SrCu<sub>2</sub>O<sub>3</sub> in Cmmm, substitutional F impurity at the O site (3-fold site), 1 of 18 replaced / DFT-r2SCAN / density of states within about 0.4 eV of the Fermi energy: 0.307 states/eV per atom
ordered Hf<sub>0.5</sub>Ti<sub>0.5</sub>S<sub>2</sub> in P2<sub>1</sub> / SevenNet-l3i5 (machine-learned potential) / bulk elastic modulus: 65 GPa
LuScV<sub>3</sub>O<sub>8</sub> in Cm / DFT-PBEsol / cell volume per atom: 11.0 A^3/atom
CoAg3Zn4 in P4/mmm, (110) surface, 8.0 Å film / PBEsol+DMFT / largest paramagnetic-state d-shell local moment at long times: 1.244 μB / instantaneous d-shell moment (maximum over sites): 1.629 μB / quasiparticle mass enhancement factor m*/m<sub>b</sub>: 2.989
HfGeO<sub>4</sub> in I4<sub>1</sub>/amd, neutral H interstitial, 36-atom cell, μ<sub>i</sub> = μ<sub>i</sub>(pure element) / TM (remark: doubtful: it includes the strain energy of another functional's geometry) / energy of formation: 2.13 eV
CuIr2Al4 in P4/mmm / PET-OMat-S (machine-learned potential) / stiffness matrix element C44: 90.87 GPa / highest Γ-point phonon frequency of the simulation cell: 422.8 cm⁻¹ / isotropic Poisson ratio (VRH): 0.309 / v<sub>L</sub> (polycrystal): 5.117 km/s / shear sound speed (polycrystalline): 2.692 km/s / Debye temperature Θ<sub>D</sub> from the average sound velocity: 361.5 K
Ca<sub>3</sub>Al<sub>2</sub>Si<sub>2</sub>(100) surface in Immm, film thickness 10.2 Å / DFT-HSE06 / E<sub>vac</sub> − E<sub>F</sub>: 3.98 eV
MnCo4Ni8 in C2/m, (100) surface, 3.9 Å film / PET-OMat-S (machine-learned potential) / surface energy: 2.57 J/m^2
Hf5Ge4 in P63/mcm / DFT-r2SCAN / density of states within about 0.4 eV of the Fermi energy: 0.418 states/eV per atom
La<sub>8</sub>Bi<sub>3</sub>Te<sub>4</sub>Se in R-3m, substitutional W impurity at the Bi site, 1 of 6 replaced / DFT-PBEsol / density of states within about 0.4 eV of the Fermi energy: 0.515 states/eV per atom
TaRh<sub>2</sub>Ni in I4/mmm, neutral Ni monovacancy, 32-atom cell, μ<sub>i</sub> = μ<sub>i</sub>(pure element) / DFT-PBEsol / energy of formation: 1.73 eV
D022 VAl<sub>3</sub> / HSE12s+SOC (remark: doubtful: the average over energy may be far from the value at the Fermi level itself, and can even change the other way) / density of states within about 0.4 eV of the Fermi energy: 0.195 states/eV per atom
Cd<sub>2</sub>Zn<sub>5</sub>S<sub>6</sub>Te in R3m, neutral S monovacancy (site 5 of 6), calculated in a cell of 42 atoms / DFT-r2SCAN / calculated largest E<sub>g</sub> near the Fermi energy: 0.698 eV / calculated energy gap between occupied and unoccupied states: 0.698 eV
LiBaSb in P6<sub>3</sub>/mmc, substitutional Zn impurity at the Li site, 1 of 8 replaced / DD-r2SCANH / calculated energy gap between occupied and unoccupied states: 0.000 eV
Pb2SnS2Te in P-3m1, (10-10) surface, 14.8 Å film / SCAN+rVV10 / electron affinity χ: 4.09 eV
Zr2Ta4C5Si in Pm, neutral C vacancy (site 1 of 5), 24-atom cell / vdW-DF3-opt2 / density of states within about 0.4 eV of the Fermi energy: 0.387 states/eV per atom
Au<sub>7</sub>AgIn<sub>2</sub>Sb<sub>2</sub> in I4/mmm, substitutional Pb impurity at the Sb site, 1 of 4 replaced / DFT-PBEsol / density of states within about 0.4 eV of the Fermi energy: 0.404 states/eV per atom
Si<sub>7</sub>C<sub>5</sub>Ge<sub>2</sub> in Imm2, substitutional P impurity at the Ge site, 1 of 4 replaced / DFT-HSE06 / energy of substitution: -0.96 eV
La<sub>2</sub>Ta<sub>2</sub>O<sub>5</sub>Se<sub>2</sub> in I4/mmm, neutral Se monovacancy, 33-atom cell, μ<sub>i</sub> = μ<sub>i</sub>(pure element) / PET-MAD-S 1.6 (machine-learned potential) / energy of formation: 4.29 eV
ScZr<sub>2</sub>Fe(001) surface in Pnma, film thickness 8.5 Å / DFT-PBEsol / density of states within about 0.2 eV of the Fermi energy: 1.409 states/eV per atom
Sc<sub>5</sub>AuCu<sub>4</sub> in P4/mmm / DFT-r2SCAN / cell volume per atom: 17.5 A^3/atom
Ca<sub>3</sub>Pd<sub>2</sub>Sn<sub>3</sub>(010) surface in C2/m, film thickness 6.9 Å / BEEF-vdW / E<sub>vac</sub> − E<sub>F</sub>: 3.97 eV
TiCrAs in P-62m, neutral Cr antisite on the As site (next to 3 Cr and 6 Ti), 27-atom cell, μ<sub>i</sub> = μ<sub>i</sub>(pure element) / SOGGA (remark: doubtful: it includes the strain energy of another functional's geometry) / energy of formation: 3.50 eV
ordered Rb<sub>0.5</sub>Li<sub>0.5</sub>Cl(100) surface in P4/nmm, film thickness 4.7 Å / DFT-HSE06 / calculated band-gap energy: 6.17 eV